Simulation summary

cubic perovskite BaRuO3 in Pm-3m, +2% uniaxial strain along [111] / PBEsol (remark: doubtful) / mean density of states in a window of roughly ±0.2 eV centred on EF: 0.699 states/eV per atom / maximum local spin moment: 0.622 Bohr magnetons
W2MoSi6 in C222 / PET-OMAD-S (machine-learned potential) / cell volume per atom: 13.3 Å3/atom
trigonal WVS2Te2 in P3m1, on the lattice of WMoS2Te2 / HSE06 / magnetization M: 0.21 μB/atom
orthorhombic MnB4O7 in Pmn2_1 / r2SCAN / magnetization M: 0.42 μB/atom